Calculations on Mn2AlPd9 (P-3m1) with HSE06 yield an E_form of -0.59 eV/atom. With HSE06, we obtain for SrRhSn (P4/nmm) (+2% uniaxial strain along [110]) an electronic density of states near the Fermi level (within about 0.2 eV) of 0.594 states/eV per atom, a total energy per atom referenced to zero strain of 4.004 meV atom⁻¹ and a uniaxial stress σ (positive in tension) of 2.077 GPa.